Simulation summary

HSE06 on r²SCAN geometries predicts that an O atom (bonded to 4 Zn; 3.47 Å from the defect) at an O vacancy (charge +2; the missing O was bonded to 4 Zn; nearest metals Zn at 1.8 Å, Zn at 1.9 Å, Zn at 2.0 Å, Zn at 2.1 Å and Zn at 3.0 Å) in amorphous InZnO_x (In/Zn = 1/3) (remark: such values missed their lab check; a learned potential made the glass) has a NQCC C_Q for ¹⁷O of 2.83 MHz.
DFT (r2SCAN) gives an O atom (bonded to 4 Zn; 2.98 Å from the defect) at an O vacancy holding one H (charge -1; as H on metal; the missing O was bonded to 2 In and 1 Zn; nearest metals In at 1.7 Å, Zn at 1.8 Å, In at 2.6 Å, Zn at 2.8 Å and In at 3.0 Å) in amorphous InZnO_x (In/Zn = 1/5) (remark: such values missed their lab check; a learned potential made the glass; it may ionize in a larger cell; metals trap two of the electrons, and in HSE06 such forms are almost never as stable as charge +1) a NQCC C_Q for ¹⁷O of 2.71 MHz and an electric field gradient asymmetry parameter of 0.28.
HSE06 on r²SCAN geometries gives an O atom (bonded to 2 Ga and 1 Zn; 3.57 Å from the defect) at interstitial H (charge -1; as a hydroxyl; nearest metals Ga at 2.3 Å, Zn at 2.4 Å, Ga at 2.6 Å, Ga at 3.1 Å and Zn at 3.2 Å) in amorphous Ga-Zn oxide (Ga:Zn = 5:1) (remark: such values missed their lab check; a learned potential made the glass; metals trap two of the electrons; the sign means little, as η is near 1) a NQCC C_Q for ¹⁷O of 4.93 MHz.
LAK on r²SCAN geometries gives an O atom (bonded to 4 Zn; 2.93 Å from the defect) at interstitial H (charge -1; as H on metal; nearest metals Zn at 1.7 Å, Zn at 1.8 Å, Zn at 2.7 Å, Zn at 3.0 Å and Zn at 3.3 Å) in amorphous GaZnO_x (Ga/Zn = 1/2) (remark: such values missed their lab check; a learned potential made the glass; usually not the lowest form at this charge; includes a lasting rearrangement of the glass) a NQCC C_Q for ¹⁷O of 1.76 MHz.
HSE06 on r²SCAN geometries predicts that an O atom (bonded to 1 In and 2 Ga; 3.60 Å from the defect) at interstitial H (charge +1; as a hydroxyl; nearest metals Ga at 2.4 Å, In at 2.6 Å, Zn at 2.7 Å, Ga at 2.9 Å and Zn at 3.4 Å) in amorphous InGaZnO$_4$ with a low mass density of 5.24 g cm⁻³ (remark: such values missed their lab check; a learned potential made the glass) has a NQCC C_Q for ¹⁷O of 5.51 MHz.
DFT (r2SCAN) predicts that an O atom (bonded to 2 Ga and 1 Zn; 3.33 Å from the defect) at an O vacancy (charge 0; the missing O was bonded to 2 Ga and 1 Zn; nearest metals Ga at 1.4 Å, Ga at 1.7 Å, Zn at 2.1 Å, Ga at 3.5 Å and Ga at 3.8 Å) in amorphous Ga-Zn oxide (Ga:Zn = 2:1) (remark: such values missed their lab check; a learned potential made the glass) has a NQCC C_Q for ¹⁷O of 4.97 MHz and an electric field gradient asymmetry parameter of 0.21.
HSE06 on r²SCAN geometries predicts that an O atom (bonded to 2 In and 1 Ga at 1.83 to 2.14 Å) in amorphous InGaO_x (In/Ga = 2/1) (undefected host, quenched structure no. 4) (remark: such values missed their lab check; a learned potential made the glass) has a NQCC C_Q for ¹⁷O of 5.76 MHz.
DFT (r2SCAN) gives an O atom (bonded to 1 Ga and 3 Zn; 3.96 Å from the defect) at an O vacancy with one H 3.8 Å away (charge -1; as H on metal; the missing O was bonded to 1 In, 1 Ga and 2 Zn; the metals nearest to the vacant site are Zn at 1.6 Å, In at 1.6 Å, Zn at 2.1 Å, Zn at 2.4 Å and Ga at 2.9 Å) in amorphous multicomponent oxide with In, Ga and Zn cations in a mole ratio of 1:1:4 (remark: such values missed their lab check; a learned potential made the glass; it may ionize in a larger cell; metals trap two of the electrons, and in HSE06 such forms are almost never as stable as charge +1) a NQCC C_Q for ¹⁷O of -3.00 MHz and an electric field gradient asymmetry parameter of 0.62.
DFT (r2SCAN) gives an O atom (bonded to 1 In and 3 Zn; 3.64 Å from the defect) at an O vacancy holding one H (charge +1; as H on metal; the missing O was bonded to 1 In and 3 Zn; nearest metals Zn at 1.9 Å, Zn at 1.9 Å, In at 2.4 Å, Zn at 2.8 Å and In at 3.0 Å) in amorphous InZnO_x (In/Zn = 1/2) (remark: such values missed their lab check; a learned potential made the glass; includes a lasting rearrangement of the glass) a NQCC C_Q for ¹⁷O of -1.89 MHz and an electric field gradient asymmetry parameter of 0.55.
HSE06 on r²SCAN geometries gives an O atom (bonded to 1 In and 2 Ga; to 1 In and 3 Ga without the defect; 2.81 Å from the defect) at interstitial H (charge -1; as a hydroxyl; nearest metals In at 2.6 Å, Ga at 2.8 Å, In at 2.9 Å, Ga at 3.0 Å and In at 3.1 Å) in amorphous multicomponent oxide with In, Ga and Zn cations in a mole ratio of 2:3:1 (remark: such values missed their lab check; a learned potential made the glass; metals trap two of the electrons, and in HSE06 such forms are almost never as stable as charge +1; includes a lasting rearrangement of the glass) a NQCC C_Q for ¹⁷O of 5.58 MHz.
HSE06 on r²SCAN geometries predicts that an O atom (bonded to 3 Ga at 1.83 to 1.94 Å) in amorphous In-Ga-Zn oxide (In:Ga:Zn = 1:4:1) (defect-free, quenched sample 3) (remark: such values missed their lab check; a learned potential made the glass) has a NQCC C_Q for ¹⁷O of 4.67 MHz.
HSE06 on r²SCAN geometries predicts that an O atom (bonded to 1 In, 1 Ga and 1 Zn; 3.55 Å from the defect) at an O vacancy holding one H (charge +1; as H on metal; the missing O was bonded to 1 In, 1 Ga and 2 Zn; nearest metals Ga at 1.8 Å, Zn at 2.2 Å, In at 2.5 Å, Zn at 2.9 Å and Ga at 3.2 Å) in amorphous multicomponent oxide with In, Ga and Zn cations in a mole ratio of 1:1:2 (remark: such values missed their lab check; a learned potential made the glass) has a NQCC C_Q for ¹⁷O of 5.00 MHz.
DFT (r2SCAN) predicts that an O atom (bonded to 3 In and 1 Ga; to 2 In and 1 Ga without the defect; 2.51 Å from the defect) at an O vacancy with one H 6.8 Å away (charge +1; as H on metal; the missing O was bonded to 2 In, 1 Ga and 1 Zn; the metals nearest to the vacant site are Zn at 1.9 Å, In at 1.9 Å, Ga at 2.3 Å, In at 2.5 Å and In at 3.4 Å) in amorphous multicomponent oxide with In, Ga and Zn cations in a mole ratio of 3:2:1 (remark: such values missed their lab check; a learned potential made the glass; includes a lasting rearrangement of the glass) has a NQCC C_Q for ¹⁷O of 1.04 MHz and an electric field gradient asymmetry parameter of 0.25.
HSE06 on r²SCAN geometries gives an O atom (bonded to 4 In; 2.60 Å from the defect) at an O vacancy holding two H (charge +2; as one H on metal and a hydroxyl; the missing O was bonded to 4 In; nearest metals In at 2.1 Å, In at 2.1 Å, In at 2.4 Å, In at 2.6 Å and In at 3.5 Å) in amorphous In2O3 (remark: such values missed their lab check; a learned potential made the glass) a NQCC C_Q for ¹⁷O of 2.35 MHz.
HSE06 on r²SCAN geometries predicts that an O atom (bonded to 2 In and 2 Zn; to 3 In and 2 Zn without the defect; 2.83 Å from the defect) at an O vacancy with one H 2.8 Å away (charge -1; as H on metal; the missing O was bonded to 3 In; the metals nearest to the vacant site are In at 1.4 Å, Zn at 2.0 Å, Zn at 2.4 Å, In at 2.5 Å and Zn at 3.2 Å) in amorphous InZnO_x (In/Zn = 2/1) (remark: such values missed their lab check; a learned potential made the glass; the structure isn't a minimum in HSE06; it may ionize in a larger cell; metals trap two of the electrons, and in HSE06 such forms are almost never as stable as charge +1) has a NQCC C_Q for ¹⁷O of 5.28 MHz.
DFT (r2SCAN) predicts that an O atom (bonded to 2 Ga and 1 Zn; 3.16 Å from the defect) at interstitial H (charge -1; as H on metal; nearest metals Zn at 1.6 Å, Ga at 1.8 Å, Zn at 2.4 Å, Ga at 3.0 Å and Zn at 3.1 Å) in amorphous GaZnO_x (Ga/Zn = 1/1) (remark: such values missed their lab check; a learned potential made the glass; usually not the lowest form at this charge) has a NQCC C_Q for ¹⁷O of 4.93 MHz and an electric field gradient asymmetry parameter of 0.48.